Zr3GeO8 (C2/m) by DFT-LDA (remark: doubtful: it includes the strain energy of another functional's geometry) -> heat of formation -3.31 eV/atom
Ru2CO (I41/amd) by hybrid DFT (HSE06) -> volume per atom 10.4 A^3/atom
Cu2HgSiSeTe3 (Cm), -3.6% [100] uniaxial strain, lateral dimensions fixed by PET-OMAD-S (machine-learned potential) -> frequency of the lowest Γ-point optical mode (negative values denote imaginary frequencies) 28.53 1/cm
MgGeSe2 (P63mc) by r2SCAN+rVV10 -> hole effective mass (harmonic mean over directions) 0.763 mₑ
ZnAu (R-3m), 2 + 2 superlattice by r2SCAN+SOC -> mean density of states in a window of roughly ±0.4 eV centred on EF 0.288 states/eV per atom
TiPtS4 (P-3m1) by optB88-vdW -> heat of formation -1.05 eV/atom
Au3Cu (Pm-3m), -1.5% strain applied along the [111] axis by DFT (r2SCAN) -> frequency of the lowest Γ-point optical mode (negative values denote imaginary frequencies) 77.63 1/cm
CeBr2I (Cmcm), on the lattice of AcBr2I by DFT (r2SCAN) -> calculated band-gap energy 0.38 eV
HgInPSe (R3m) by DFT-LDA -> heat of formation -0.24 eV/atom
Ta2Pt (I4/mmm) by DFT-LDA -> mean density of states in a window of roughly ±0.2 eV centred on EF 0.972 states/eV per atom, Fermi velocity averaged over the Fermi surface 3.864 10⁵ m/s
SrCa3Sb4N4 (Cm) by DFT (r2SCAN) -> volume per atom 21.6 A^3/atom
MgCd2ZnO4 (R3m), under +1.8% shear between [0001] and [11-20] by hybrid DFT (HSE06) -> calculated smallest valence-to-conduction band gap at the same k-point 1.544 eV, strain energy 0.289 meV per atom, shear stress component 0.366 GPa
CaAg2Zn2 (I4/mmm) by SG4 -> stiffness matrix element C33 102.6 GPa, stiffness matrix element C44 29.01 GPa, Hill-averaged Poisson ratio 0.370, isotropic aggregate VP 3.742 km s⁻¹, aggregate shear-wave velocity VS 1.700 km s⁻¹, Debye temperature (elastic) 211.9 K
HfSeH2 (R3m), on the lattice of HfSH2 by hybrid DFT (HSE06) -> calculated smallest valence-to-conduction band gap at the same k-point 1.243 eV
Sc2HfTe4 (Cmmm) by DFT (PBEsol) -> heat of formation -1.07 eV/atom
FeCo2AlC (P4/mmm), +2% biaxial strain in the (100) plane by WC -> mean density of states in a window of roughly ±0.2 eV centred on EF 0.755 states/eV per atom, spin polarization around the Fermi energy -39.20 %, maximum local spin moment 0.789 Bohr magnetons
AuCuIn2O4 (P-6m2), under 4 GPa by DFT (PBEsol) -> frequency of the lowest Γ-point optical mode (negative values denote imaginary frequencies) 30.99 1/cm
VWSe3Te (P3m1) by HSE06+D3(BJ) -> heat of formation -0.62 eV/atom
CdMg3O4 (P-4m2) by AM05 -> volume per atom 13.0 A^3/atom
strontium dialuminate (SrAl4O7) (C2/c), +2% [010] uniaxial strain, lateral dimensions fixed by DFT (PBEsol) -> strain energy 3.100 meV per atom, uniaxial stress σ (positive in tension) 3.776 GPa
Sb2OSSe (C2/m) by r2SCAN+D3(BJ) -> lattice parameter a 11.23 Å, b 4.068 Å, c-axis length 10.28 Å, density 5.396 g/cm^3, mean nearest-neighbour (NN) spacing 2.308 Å, conventional unit cell angle β 103.7 deg
Zn2SeTe (R3m) by mBEEF -> heat of formation -0.60 eV/atom
Ti3W5 (Im-3m) by PET-MAD-S 1.6 (machine-learned potential) -> volume per atom 16.0 A^3/atom
MgCdZn2Te4 (R3m) by MACE-MPA-0 (machine-learned potential) -> heat of formation -0.58 eV/atom